First-principles data

We ran HSE06+SOC on Al0.9375Ga0.0625As0.5625P0.4375/Ge on Ge(110) and found that its hole barrier from the first layer into the second is -1.364 eV, its computed first layer's gap is 1.992 eV and its computed second layer's gap is 0.716 eV.